First-principles data

DD-r2SCANH with spin-orbit coupling gives TlV3O8 in P21/m a DD-r²SCANH direct–fundamental gap difference Eg,dir − Eg of 0.00 eV. DD-r2SCANH with spin-orbit coupling gives CuBS2 in Pca21 a DD-r²SCANH direct–fundamental gap difference Eg,dir − Eg of 0.00 eV. DD-r2SCANH with spin-orbit coupling predicts that CsPt2O3 in P-3m1 has a DD-r²SCANH direct–fundamental gap difference Eg,dir − Eg of 0.30 eV. DD-r2SCANH with spin-orbit coupling predicts that Ba4As2O in Cmce has a DD-r²SCANH direct–fundamental gap difference Eg,dir − Eg of 0.00 eV. DD-r2SCANH gives cubic K2LiAlF6 in Fm-3m a DD-r²SCANH direct–fundamental gap difference Eg,dir − Eg of 0.00 eV. DD-r2SCANH with spin-orbit coupling predicts that Rb2Ba(O2)2 in Ibam has a DD-r²SCANH direct–fundamental gap difference Eg,dir − Eg of 0.00 eV. DD-r2SCANH with spin-orbit coupling predicts that lutetium tellurate in P42/mnm has a DD-r²SCANH direct–fundamental gap difference Eg,dir − Eg of 0.00 eV. DD-r2SCANH with spin-orbit coupling predicts that stillwellite-type barium borophosphate has a DD-r²SCANH direct–fundamental gap difference Eg,dir − Eg of 0.00 eV. DD-r2SCANH with spin-orbit coupling predicts that InPaF6 in R-3m has a DD-r²SCANH direct–fundamental gap difference Eg,dir − Eg of 0.02 eV. DD-r2SCANH with spin-orbit coupling predicts that AgPaF6 in R-3m has a DD-r²SCANH direct–fundamental gap difference Eg,dir − Eg of 0.02 eV. DD-r2SCANH with spin-orbit coupling predicts that sodium lanthanum sulfide in P63/mmc has a DD-r²SCANH direct–fundamental gap difference Eg,dir − Eg of 0.26 eV. DD-r2SCANH with spin-orbit coupling predicts that KMgBi in P4/nmm has a DD-r²SCANH direct–fundamental gap difference Eg,dir − Eg of 0.00 eV. DD-r2SCANH with spin-orbit coupling gives ZrSeS in P3m1 a DD-r²SCANH direct–fundamental gap difference Eg,dir − Eg of 0.67 eV. DD-r2SCANH with spin-orbit coupling gives NaAcO2 in R-3m a DD-r²SCANH direct–fundamental gap difference Eg,dir − Eg of 0.44 eV. DD-r2SCANH with spin-orbit coupling predicts that Cs4BiH in Cmc21 has a DD-r²SCANH direct–fundamental gap difference Eg,dir − Eg of 0.25 eV. DD-r2SCANH with spin-orbit coupling gives Na5Tl2Cl7 in Cmmm a DD-r²SCANH direct–fundamental gap difference Eg,dir − Eg of 0.12 eV. DD-r2SCANH with spin-orbit coupling predicts that Sr2InTaO6 in P21/c has a DD-r²SCANH direct–fundamental gap difference Eg,dir − Eg of 0.14 eV. DD-r2SCANH with spin-orbit coupling predicts that Cs2SrPbI6 in P4/mmm has a DD-r²SCANH direct–fundamental gap difference Eg,dir − Eg of 0.00 eV. DD-r2SCANH with spin-orbit coupling predicts that Sr2Br3 in P63mc has a DD-r²SCANH direct–fundamental gap difference Eg,dir − Eg of 0.06 eV. DD-r2SCANH with spin-orbit coupling predicts that FrRbHfF6 in P63mc has a DD-r²SCANH direct–fundamental gap difference Eg,dir − Eg of 0.00 eV. DD-r2SCANH gives ScAl(OH)6 in R3 a DD-r²SCANH direct–fundamental gap difference Eg,dir − Eg of 0.03 eV. DD-r2SCANH gives alpha-alumina in R-3c a DD-r²SCANH direct–fundamental gap difference Eg,dir − Eg of 0.00 eV. DD-r2SCANH with spin-orbit coupling gives Cs3TlMo2O8 in P-3m1 a DD-r²SCANH direct–fundamental gap difference Eg,dir − Eg of 0.00 eV. DD-r2SCANH with spin-orbit coupling gives CsPbBiBr6 in P312 a DD-r²SCANH direct–fundamental gap difference Eg,dir − Eg of 0.10 eV. DD-r2SCANH gives ScAlF6 in Fm-3m a DD-r²SCANH direct–fundamental gap difference Eg,dir − Eg of 0.00 eV. DD-r2SCANH with spin-orbit coupling gives strontium hydroxyfluoride in Pnma a DD-r²SCANH direct–fundamental gap difference Eg,dir − Eg of 0.00 eV. DD-r2SCANH with spin-orbit coupling predicts that barium zirconium borate in R-3m has a DD-r²SCANH direct–fundamental gap difference Eg,dir − Eg of 0.00 eV. DD-r2SCANH with spin-orbit coupling gives Cs2Hf2O5 in C2/m a DD-r²SCANH direct–fundamental gap difference Eg,dir − Eg of 0.00 eV. DD-r2SCANH predicts that B3O4F in Ama2 has a DD-r²SCANH direct–fundamental gap difference Eg,dir − Eg of 0.11 eV. DD-r2SCANH gives magnesium cyanamide in R-3m a DD-r²SCANH direct–fundamental gap difference Eg,dir − Eg of 0.70 eV. DD-r2SCANH with spin-orbit coupling gives SrCu2O2 in I41/amd a DD-r²SCANH direct–fundamental gap difference Eg,dir − Eg of 0.00 eV. DD-r2SCANH gives Mg2TiO4 in P4122 a DD-r²SCANH direct–fundamental gap difference Eg,dir − Eg of 0.00 eV.